Within r2SCAN on r2SCAN+rVV10 geometries, a surface Hf atom (bonded to 5 O and N, and to O of the adsorbate; 1.2 Å below the adsorbate-free surface's top heavy atom) beside the adsorbed product of the step N-H* + MoO2Cl2 → N-MoO2Cl* + HCl on aminated monoclinic HfO2(001), with 3.8 bridging NH2 and 3.8 bridging OH per nm² (coverage 0.95 per nm²) (remark: the surface is metastable, as it has a lower form; the product may have lower forms) is found to have a Bader charge of Hf (ground state) of 2.61 e and a Bader charge of Hf (with the core hole, counting its charge) of 2.75 e.